DFT results

According to r2SCAN, Mg₄P₆ON₁₂ (No. 217) has a magnesium electric field gradient (Vzz) of -1.62 ×10²¹ V/m², an asymmetry parameter of the electric field gradient at Mg of 0.00, a magnitude of the Mg quadrupole coupling constant of 7.77 MHz, a position of the highest-frequency peak in the magnesium NQR spectrum of 2.33 MHz, a phosphorus electric field gradient (Vzz) of -0.99 ×10²¹ V/m² and an asymmetry parameter of the electric field gradient at P of 0.00.